Calculated properties

1. Tl<sub>6</sub>Ge<sub>2</sub>O<sub>7</sub> (P-3, No. 147): HSE06 assured hole Fermi surface complexity factor (HSE06) 2.1, assured m*<sub>DOS</sub>,h (HSE06) 1.85 m0, N<sub>v</sub>*K* (electrons, HSE06) 1.1, HSE06 electron effective mass along the lightest direction 0.33 m0, largest principal electron effective mass (HSE06) 0.81 m0, HSE06 minimum direct CB1–CB2 splitting near the CBM 0.33 eV